First-principles data

At the PBE+D3(BJ) level, SnTaSe4 (P2/m) shows a mean density of states in a window of roughly ±0.2 eV centred on EF of 0.422 states/eV per atom.

According to DFT (PBEsol), RuCo (Pm-3m) has a mean density of states in a window of roughly ±0.2 eV centred on EF of 1.704 states/eV per atom, a Fermi velocity averaged over the Fermi surface of 3.142 10⁵ m/s, a degree of spin polarisation around EF of -52.88 % and a highest spin moment of any atom of 1.288 μ_B.

At the PBE+D2 level, carborundum (P-6m2) shows a mean density of states in a window of roughly ±0.2 eV centred on EF of 0.288 states/eV per atom and a Fermi velocity averaged over the Fermi surface of 10.68 10⁵ m/s.

At the DFT (PBE) level, ordered Hf0.5Zr0.5 (P-3m1) (in the ZrTi lattice) shows a mean density of states in a window of roughly ±0.2 eV centred on EF of 0.870 states/eV per atom and a Fermi velocity averaged over the Fermi surface of 3.502 10⁵ m/s.